{"formula": "RbRhTe2", "sg": "R-3m", "case": "on the lattice of KRhTe2", "xc": "DFT-HSE06", "calculated electronic band gap [eV]": 1.1}
{"formula": "K2Na2TiTe4", "sg": "C222", "xc": "r2SCANh", "calculated electronic band gap [eV]": 2.2}
{"formula": "La2YScO6", "sg": "P1", "xc": "SG4", "calculated electronic band gap [eV]": 4.1}
{"formula": "NaZnSb", "sg": "P-6m2", "xc": "DFT-HSE06", "calculated electronic band gap [eV]": 0.5}
{"formula": "Nb4Se7S", "sg": "P3m1, #156", "xc": "rVV10", "calculated electronic band gap [eV]": 0.0}
{"formula": "Al4Te3SeAt4", "sg": "P1", "xc": "HISS", "calculated electronic band gap [eV]": 2.2}
{"formula": "Cd4MnSeTe4", "sg": "R3m, #160", "xc": "HSE12s", "remark": "not the ground state", "calculated electronic band gap [eV]": 1.2}
{"formula": "In2Se5S", "sg": "P1, #1", "case": "ε_[001] = +1%, uniaxial", "xc": "TASK", "calculated electronic band gap [eV]": 1.4}
{"formula": "KMgBiBr6", "sg": "P312, #149", "xc": "DFT-HSE06", "calculated electronic band gap [eV]": 4.3}
{"formula": "In4P3Sb", "sg": "Amm2, #38", "xc": "MN15", "remark": "doubtful: the run may have ended in a false, metastable or unconverged electronic or spin state", "calculated electronic band gap [eV]": 0.4}
{"formula": "ZnS", "sg": "R3m", "observed": "ZnS (phase not stated): band gap 3.68 eV (300 K, direct)", "xc": "DFT-HSE06", "calculated electronic band gap [eV]": 3.3}
{"formula": "Al2B6N5P3", "sg": "P3m1, #156", "case": "(0001) plane strained biaxially by -1.5%", "xc": "PBE0", "calculated electronic band gap [eV]": 1.4}
{"formula": "CaSn2", "sg": "P-3m1, #164", "case": "ε_[11-20] = +1.5%, uniaxial", "xc": "DFT-r2SCAN", "calculated electronic band gap [eV]": 0.0}
{"formula": "ZnGeS3", "sg": "R-3, #148", "xc": "DD-r2SCANH", "calculated electronic band gap [eV]": 2.2}
{"formula": "YPt4CuGa2", "sg": "P4/mmm, #123", "xc": "DFT-HSE06", "calculated electronic band gap [eV]": 0.0}
{"formula": "In4GaAs2Sb3", "sg": "R3m", "xc": "HISS", "calculated electronic band gap [eV]": 0.2}
{"formula": "RhCu3", "sg": "P-6m2, #187", "xc": "DFT-PBEsol", "calculated electronic band gap [eV]": 0.0}
{"formula": "GaAlN2", "sg": "R-3m, #166", "case": "+4.5% shear deformation between [0001] and [1-100]", "xc": "DFT (LDA)", "calculated electronic band gap [eV]": 1.9}
{"formula": "Sr4Au4As3P", "sg": "Imm2, #44", "xc": "DFT-HSE06", "calculated electronic band gap [eV]": 0.6}
{"formula": "Ca2TeCl2", "sg": "P-3m1, #164", "case": "same cell size and shape as Sr2TeCl2", "xc": "DFT-PBEsol", "calculated electronic band gap [eV]": 2.7}
{"formula": "B4P2AsSb", "sg": "R3m, #160", "case": "at 6 GPa", "xc": "N12-SX", "calculated electronic band gap [eV]": 0.8}
{"formula": "Ca2Pd3Si", "sg": "R-3m, #166", "case": "(11-20) plane strained biaxially by +2%", "xc": "WC", "calculated electronic band gap [eV]": 0.0}
{"formula": "Hg3Zn3S5Se", "sg": "P3m1", "case": "on the lattice of Cd3Zn3S5Se", "xc": "PBE0", "calculated electronic band gap [eV]": 2.1}
{"formula": "La3Y3Zn3AlGa2", "sg": "Imm2, #44", "xc": "HISS+SOC", "calculated electronic band gap [eV]": 0.0}